crystal & symmetry & system & method & remark & result \\
\hline
silicon & Fd$\bar{3}$m, #227 & C_Si at the 60° perfect dislocation, Burgers vector 1/2⟨110⟩, line along ⟨110⟩, glide plane (111), core structure: glide set, with a 5/7 ring and its core atoms paired along the line, one defect per 15.4 Å of line & r²SCAN & this method missed its lab check; the clean dislocation would itself be charged & binding energy to the dislocation in charge state 0 (positive = attractive) 1.33 eV \\
SiC & P63mc & B on Si's site at the C core of the basal 90° Shockley partial, 4H polytype, Burgers vector 1/3⟨1-100⟩, line along ⟨11-20⟩, glide plane (0001), core structure: glide set, with the double-period reconstruction, one defect per 12.3 Å of line & HSE06 on r2SCAN geometries & the same calculation in r2SCAN missed its lab check in Si & binding energy to the dislocation in charge state -1 (positive = attractive) 0.45 eV; binding energy to the dislocation in charge state 0 (positive = attractive) 1.57 eV \\
gallium arsenide & F$\bar{4}$3m, #216 & substitutional Zn on the Ga site at the Ga-core 30° Shockley partial, Burgers vector 1/6⟨112⟩, line along ⟨110⟩, glide plane (111), core structure: glide set, with its core atoms paired along the line, one defect per 16.0 Å of line & r²SCAN & this method missed its lab check in Si; includes the potential of a charged line, which depends on the cell & binding energy to the dislocation (positive = attractive) at a Fermi level 0.18 eV above the VBM 0.79 eV; binding energy to the dislocation (positive = attractive) at a Fermi level 0.88 eV above the VBM 0.00 eV \\
tungsten & Im$\bar{3}$m, #229 & substitutional Sc on the W site at the 1/2⟨111⟩ screw dislocation, dislocation with b = 1/2⟨111⟩ lying along ⟨111⟩, defect–image distance 8.2 Å along the line & GGA-PBEsol & the same calculation in r2SCAN missed its lab check & segregation energy to the dislocation, sign chosen so that positive means attraction 0.15 eV \\
germanium & Fd$\bar{3}$m, #227 & substitutional C on the Ge site at the 30° Shockley partial dislocation, Burgers vector 1/6⟨112⟩, line along ⟨110⟩, glide plane (111), core structure: glide set, with its core atoms paired along the line, one defect per 16.1 Å of line & r²SCAN & this method missed its lab check in Si & binding energy to the dislocation (positive = attractive) at a Fermi level 0.09 eV above the VBM 0.57 eV; binding energy to the dislocation (positive = attractive) at a Fermi level 0.23 eV above the VBM 0.57 eV \\
rhodium metal & Fm$\bar{3}$m, #225 & substitutional Ta on the Rh site at the 1/2⟨110⟩ edge dislocation, b = 1/2⟨110⟩, ξ ∥ ⟨112⟩, (111) glide plane, defect repeated periodically every 9.3 Å along the line & r2SCAN on PBEsol geometries & this method missed its lab check in other metals & segregation energy to the dislocation, sign chosen so that positive means attraction 0.46 eV \\
GaN & P63mc & In on Ga's site at the threading screw (c-type) dislocation, Burgers vector [0001], line along [0001], lowest core structure found, one defect per 10.4 Å of line & r²SCAN & this method missed its lab check in Si & binding energy to the dislocation in charge state 0 (positive = attractive) 0.68 eV \\
copper & Fm$\bar{3}$m, #225 & substitutional Mg on the Cu site at the 1/2⟨110⟩ edge dislocation, b = 1/2⟨110⟩, ξ ∥ ⟨112⟩, (111) glide plane, defect repeated periodically every 8.7 Å along the line & GGA-PBEsol & the same calculation in r2SCAN missed its lab check & segregation energy to the dislocation, sign chosen so that positive means attraction 0.33 eV \\